DFT results

vitreous Al3O3N, reaction Al-N + H2O → Al-OH + H-N of one molecule with one Al-N bond, minimum encountered when sampling such bonds by r2SCAN on r2SCAN+rVV10 geometries (remark: the same calculation in r2SCAN+rVV10 missed its lab check on reaction energies; a learned potential made the glass; the search is unsure in glasses with a metal; the attacked bond doesn't fully break) → reaction energy (from the free gas and the empty glass, negative if favourable) -1.02 eV
near-interface As dangling-bond trap with Al, Ga and In back bonds (one of each) for Al2O3 on As-terminated In0.5Ga0.5As(001), 1.0 Å into the In0.5Ga0.5As from interface 2, the lower As-terminated (001) face of In0.5Ga0.5As against Al2O3, total charge 0, reaction: As• + H2 → As-H + H by r2SCAN+rVV10 (remark: one path at one site in one model; the released atom ends up bonded, not free; not checked against measurements) → forward barrier 0.78 eV
monoclinic HfO2 (space group P21/c), Se on O's site, on the O site with 4 Hf neighbours at a mean 2.20 Å, net spin 0 μB at charge +4 and 1 μB at charge +3, in a metastable form at charge +3 by DD-r2SCAN (remark: it has rearranged away from the named sites; one charge is never the lowest (negative U); an unsure charge correction) → transition level above valence band (+4/+3) 2.99 eV, transition level below conduction band (+4/+3) 3.59 eV
diamond cubic Si (space group Fd-3m), S on Si's site next to Sn on Si's site, charge 0, atom: Sn with 3 Si at 2.53 Å and 1 S at 2.63 Å, part of the defect by HSE06 ΔSCF on r2SCAN geometries (remark: such values missed their lab check, which had only other elements; one k-point can split like atoms by about 0.3 eV) → core-level Sn 3d binding-energy shift (relative to Sn on Si's site at charge 0) 0.42 eV
Cu2O(100) with 5.6 bridging OH/nm² (model of native copper oxide), reaction OH* + EtOH → OEt* + H2O (EtOH = ethanol), supercell area of 1.43 nm² by r2SCAN+rVV10 (remark: not checked against measurements) → reaction energy (from the separated reactants to the adsorbed products) -0.70 eV, reaction energy (from the separated reactants to the separated products) -0.18 eV, desorption energy of the gaseous product 0.53 eV
PtCd (space group P4/mmm), r2SCAN structure by LAK → product ρλ of resistivity and mean free path (constant mean free path, along a) 12.4 ×10⁻¹⁶ Ω m², product ρλ of resistivity and mean free path (constant mean free path, along c) 9.49 ×10⁻¹⁶ Ω m², product ρλ of resistivity and mean free path (constant mean free path, from the conductivity's mean over directions) 11.3 ×10⁻¹⁶ Ω m²
amorphous indium zinc oxide with an atomic In:Zn ratio of 2:1, Zn atom (neighbours O at 1.81, 1.86 and 1.98 Å; nearest metal Zn at 2.86 Å; 2.28 Å from the defect) at an O vacancy (charge +2; the missing O was bonded to 1 In and 3 Zn; nearest metals Zn at 2.0 Å, Zn at 2.0 Å, Zn at 2.3 Å, In at 2.7 Å and In at 3.3 Å) by r2SCAN ΔSCF (remark: not checked against measurements; a learned potential made the glass; without the cell's charged background, about 0.2 eV higher per unit of positive charge) → core-level Zn 2p binding-energy shift (relative to its element's mean in the defect-free film) 0.72 eV
ZnInGaO4 (space group R3m), chromium replacing zinc (Cr_Zn) by r2SCAN → distance from the Cr atom to its nearest neighbour, O (charge +4) 1.66 Å, displacement of the Cr atom from the lattice site (charge +4) 0.11 Å, distance from the Cr atom to its nearest neighbour, O (charge +3) 1.70 Å, displacement of the Cr atom from the lattice site (charge +3) 0.05 Å, distance from the Cr atom to its nearest neighbour, O (charge +2) 1.80 Å, displacement of the Cr atom from the lattice site (charge +2) 0.15 Å
an O vacancy in amorphous In-Ga-Zn oxide (In:Ga:Zn = 3:1:1), mean over samples by r2SCAN (remark: a learned potential made the glass; not checked against measurements; the RPA puts such levels lower in energy; some of its traps are shallow in r2SCAN, and may ionise in a larger cell) → transition level below conduction band (+2/0, between each charge's most stable site) -0.57 eV
a 5-layer stack of WSe2 in AbA BaB AcA CaC AcA stacking, sites lettered from the bottom, anions in capitals by optB86b-vdW (remark: not checked against measurements) → mean electrostatic potential at layer 2's atoms minus layer 1's (from the bottom) 8.2 mV, mean electrostatic potential at layer 3's atoms minus layer 2's (from the bottom) -49.1 mV, mean electrostatic potential at layer 4's atoms minus layer 3's (from the bottom) -1.0 mV, mean electrostatic potential at layer 5's atoms minus layer 4's (from the bottom) -8.9 mV
amorphous phase of In-Ga-Zn-O with 2:2:1 cation stoichiometry, Zn atom (neighbours O at 1.98, 1.99 and 2.23 Å; H at 1.65 Å; nearest metal Ga at 3.10 Å; 1.65 Å from the defect) at interstitial H (charge -1; as H on metal; nearest metals Zn at 1.6 Å, In at 2.0 Å, In at 3.3 Å, Ga at 3.4 Å and In at 3.6 Å) by LAK ΔSCF on r2SCAN geometries (remark: not checked against measurements; a learned potential made the glass; usually not the lowest form at this charge; includes a lasting rearrangement of the glass; without the cell's charged background, about 0.2 eV higher per unit of positive charge) → core-level Zn 2p binding-energy shift (relative to its element's mean in the defect-free film) 0.31 eV
the aqueous conversion of [Hf(SO4)2(H2O)4] (dodecahedral, singlet, ligand bound by 4 sulfuryl O) to [Hf(SO4)2(H2O)5] (square antiprismatic, singlet, ligand bound by 3 sulfuryl O), balanced by liquid water; ligand, in any protonation state: sulfate by PBE0-D3(BJ)/SMD//B3LYP-D4 with no outer waters (remark: not checked against measurements) → standard Gibbs energy change at 25 °C 12.3 kJ/mol
loss of one Cl atom from adsorbed SiHCl to the Co/Si-terminated CoSi(100) surface, leaving SiH* and Cl* by r2SCAN+rVV10//rev-vdW-DF2 (remark: the same calculation in rev-vdW-DF2 missed its lab check; the slab's lower magnetic state isn't used) → activation barrier from the adsorbed reactant 0.20 eV
(0001) face of α-quartz (SiO2) carrying 9.7 geminal silanol groups per square nanometre, ordered monolayer of the silanetriol C8H20O3Si (O-H* + R-Si(OH)3 → O-Si(OH)2R* + H2O, R = octyl), Γ = 3.25 molecules nm⁻², 2/cell by rev-vdW-DF2 (remark: this kind of calculation missed its lab check; the silanes aren't cross-linked) → monolayer thickness (from the uncoated surface's top atom to the molecules', not counting H) 10.6 Å
MoO2Cl2 adsorbate on the mixed molybdenum/nitrogen termination of beta-Mo2N(001) by r2SCAN+rVV10//rev-vdW-DF2 (remark: the same calculation in rev-vdW-DF2 missed its lab check on binding energies) → harmonic free energy of adsorption at 10 Pa (200 °C) -4.54 eV, harmonic free energy of adsorption at 10 Pa (300 °C) -4.23 eV, harmonic free energy of adsorption at 10 Pa (400 °C) -3.93 eV
OSG network (SiCOH) of composition Si22C22O33H66 with as many CH3 groups as silicon atoms, one triplet O2 molecule, energetically preferred site in one glass model, centered 1.1 Å from the nearest atom of the unperturbed network, closest approach O–H at 2.60 Å, guest at rest by r2SCAN+rVV10 (remark: the glass is a bond-switching model; the search can miss sites where the gas takes an electron or reacts) → harmonic wavenumber of the guest with the glass held still (highest mode) 1640 cm-1, harmonic wavenumber of the guest with the glass held still (2nd highest mode) 110 cm-1, harmonic wavenumber of the guest with the glass held still (3rd highest mode) 90 cm-1, harmonic wavenumber of the guest with the glass held still (4th highest mode) 80 cm-1, harmonic wavenumber of the guest with the glass held still (5th highest mode) 50 cm-1, harmonic wavenumber of the guest with the glass held still (6th highest mode) 50 cm-1
Ga–O scission by HCl(aq) in a cluster model of In, Ga, Zn or Sn oxide such as IGZO or ITO (Ga(OH)2(H2O)–OIn(OH)2(H2O)), 3 extra explicit H2O, [preassociated etchant] = 1 M, via initial coordination of the entering group to the metal by PBE0-D3(BJ)/SMD//B3LYP-D4 (remark: this method missed its lab check; in ωB97M-V/SMD it lies below a neighboring minimum, so is no barrier from that side; includes the metal's uptake of water; the metal may hold too few waters; forms with a further bridge, which can be much lower, were left out) → Gibbs energy of the second transition state relative to the separated reactants (Ga-O breaks, 25 °C) -48.7 kJ/mol
β-Si3N4, platinum replacing silicon (Pt_Si), ground-state configuration in each charge state by DD-r2SCAN (remark: the supercell may bias an open shell's anisotropy; not checked against measurements) → lowest principal value of the elastic dipole (positive if it expands the crystal) (charge +1, Fermi level at the valence band top) 0.1 eV, middle principal value of the elastic dipole (positive if it expands the crystal) (charge +1, Fermi level at the valence band top) 9.9 eV, highest principal value of the elastic dipole (positive if it expands the crystal) (charge +1, Fermi level at the valence band top) 18.9 eV
beta-SiC, tin at an interstitial site (Sn_i), minimum-energy geometry along the jump path by PBEsol (remark: a rival form or path lies close; not checked against measurements) → relaxation volume (charge +4, Fermi level at the valence band top) 20.0 Å³, relaxation volume (charge +4, Fermi level at the conduction band bottom) 17.5 Å³
amorphous indium gallium oxide with an atomic In:Ga ratio of 2:1, O atom (bonded to 4 In at 2.13 to 2.25 Å), sample 2, generated by quenching, no defect introduced by r2SCAN with semicore states (remark: such values missed their lab check; a learned potential made the glass) → quadrupole coupling C_Q of ¹⁷O -2.38 MHz
LiNbO3-type LiTaO3, gallium replacing lithium (Ga_Li) by r2SCAN → distance from the Ga atom to its nearest neighbour, O (charge +2) 1.95 Å, displacement of the Ga atom from the lattice site (charge +2) 0.12 Å, distance from the Ga atom to its nearest neighbour, O (charge 0) 2.21 Å, displacement of the Ga atom from the lattice site (charge 0) 0.41 Å
the gas-phase reaction AlMe2Cl(py) → AlMe2Cl + pyridine, py: pyridine by CCSD(T)//PBE0-D3(BJ) → bond dissociation enthalpy at 298 K 127.6 kJ/mol
elementary step CCHCHCC(C)O* + * → CCHCHC* + CCO* on Ir(111) by harmonic transition-state theory on optB88-vdW//rev-vdW-DF2 (remark: the same calculation in rev-vdW-DF2 missed its lab check on barriers) → log10 of the forward rate constant in s⁻¹ (200 °C) 5.2, log10 of the forward rate constant in s⁻¹ (300 °C) 6.6, log10 of the forward rate constant in s⁻¹ (400 °C) 7.6, log10 of the backward rate constant in s⁻¹ (300 °C, per site at unit coverages) 2.4
wurtzite AlN with 16.7% B on the cation sublattice, (0001) film, equibiaxial strain -2%, one SQS realization (Al40B8N48), single polarization domain by r2SCAN+rVV10 (remark: not checked against measurements; linear only in small strains) → piezoelectric constant e31 -0.57 C/m², piezoelectric constant e15 -0.38 C/m², piezoelectric constant e31,f of a clamped film -0.25 C/m²
Ta-on-Mo substitutional defect in suspended monolayer 2H-MoS2 subjected to 4% equibiaxial tension by dielectric-dependent range-separated hybrid r2SCAN (remark: such values missed their lab check) → transition level above valence band (0/-1) 0.79 eV, transition level below conduction band (0/-1) 0.97 eV, transition level relative to the vacuum level (0/-1) -5.57 eV
gaseous MoCpCl(CO)2, name: dicarbonylchloro(cyclopentadienyl)molybdenum by binary-encounter-Bethe (BEB) theory on Hartree-Fock orbitals with an ωB97M-V threshold (remark: not checked against measurements; Hartree-Fock's electronic state may differ from DFT's; a ground state's spin is unsure) → total electron-impact ionization cross section at 50 eV 21.4 Å², total electron-impact ionization cross section at 70 eV 23.0 Å², total electron-impact ionization cross section at 100 eV 22.7 Å², total electron-impact ionization cross section at 200 eV 18.4 Å², total electron-impact ionization cross section at 500 eV 11.0 Å², total electron-impact ionization cross section at 1000 eV 6.73 Å²
gaseous WOBr3, name: tribromooxotungsten by ωB97M-V without VV10//ωB97X-D3(BJ) (remark: not checked against measurements) → mean static electronic polarizability 16.2 Å³
δ-Ni2Al3 (space group P-3m1) by r2SCAN + Boltzmann transport (remark: this method missed its lab check) → phonon-limited resistivity at 295 K (along a) 4.39 μΩ cm, phonon-limited resistivity at 295 K (along c) 6.38 μΩ cm, phonon-limited resistivity at 295 K (averaged over directions) 4.89 μΩ cm
the aqueous cleavage of the Si-N bond of Si(OH)3-NHBH2 (a cluster model of SiBN) by HF2⁻, 3 further explicit waters, etchant at 1 mol/L, associative path by ωB97M-V/C-PCM//B3LYP-D4 (remark: this method missed its lab check; the change with temperature is unreliable; ωB97M-V's Si-N barriers are far below those from measured etch rates) → log10 of the Eyring rate per bond in s⁻¹ (80 °C, 1 mol/L of etchant) 0.3
gas-phase reaction InMe2(OiPr) + NH3 → InMe2(NH2) + iPrOH by transition-state theory on PBE0-D3(BJ) (remark: not checked against measurements; the saddle lies below the separated products; the reactants first form a complex; the barrier from the reactants' complex may be much higher) → log10 of the rate per molecule in s⁻¹ under 100 Pa of the co-reactant (200 °C) 5.6, log10 of the rate per molecule in s⁻¹ under 100 Pa of the co-reactant (300 °C) 5.0, log10 of the rate per molecule in s⁻¹ under 100 Pa of the co-reactant (400 °C) 4.6
C (space group Fd-3m), Hf on C's site, neutral by PBEsol (partly with r2SCAN force constants) + T-matrix (remark: not checked against measurements; from a small supercell, whose images affect the defect strongly) → resonant phonon-scattering frequency 3.8 THz
reaction MoCp2* → Mo(cyclo[CCHCHCHCH])(Cp)* + H* on Mo(110) by RPBE//rev-vdW-DF2 (remark: this method puts whole depositions too far uphill) → reaction energy (each species adsorbed separately) -0.66 eV